Simulation summary

At the LAK with a full core hole on r2SCAN geometries level, an O atom (neighbours Zn at 1.89 Å (which has 3 O), In at 2.11 Å (5 O), In at 2.17 Å (5 O); 2.7 Å from the defect) at an O vacancy (charge 0; the missing O was bonded to 2 Ga and 1 Zn; nearest metals Ga at 1.4 Å, Ga at 1.6 Å, Zn at 2.2 Å, Ga at 3.3 Å and In at 3.3 Å) in amorphous InGaZnO4 of low density (5.24 g/cm³) (remark: such values missed their lab check; a learned potential made the glass) shows an E_onset(with defect) − E_onset(without defect) for the same atom's O K-edge absorption of 0.06 eV and an E_centroid(with defect) − E_centroid(without defect) for the same atom's O K-edge absorption of -0.09 eV.